Simulation summary

Na4LiBiO5 (C2/m) | r2SCAN shifted to the HSE06 gap | calculated absorption onset relative to the band gap 0.61 eV | absorption threshold for vertical transitions at α = 10 μm⁻¹ 3.44 eV | direct absorption coefficient at 589 nm 0.00 per μm | maximum theoretical PV efficiency for a 0.5-micrometer-thick absorber (direct absorption only) 3.4 %
La$_{2}$YNi$_{2}$ (P4/mbm) | r2SCAN | spectral width of the indefinite-permittivity range 0.00 eV | average interband ε₂ between 800 and 2500 nm 47